Q: What does RPBE on rescaled r²SCAN geometries give for O bound to the C vacancy in trigonal Ta2C [P-3m1, No. 164] (remark: not checked against measurements)?
A: The common logarithm of the vacancy content per matrix atom that puts half of the O in O–vacancy complexes at 100 °C is -33.0, the common logarithm of the vacancy content per matrix atom that puts half of the O in O–vacancy complexes at 400 °C is -18.6 and the common logarithm of the vacancy content per matrix atom that puts half of the O in O–vacancy complexes at 800 °C is -11.8.